optB88-vdW//r²SCAN+rVV10 predicts that the reaction HfCl4 → HfCl3* + Cl* at a full inhibitor layer of butyl(dimethylamino)dimethylsilane (bound by SiMe2(nBu)(NMe2) + H* → SiC6H15* + C2H7N; 2.5 per nm²), less one molecule per cell, on non-crystalline HfO2 with 6.7 surface OH groups per square nanometer (supercell area of 1.19 nm²) (remark: not checked against measurements; one patch of a glass that a learned potential made) has a ΔE, separated reactants → adsorbed products of -1.12 eV.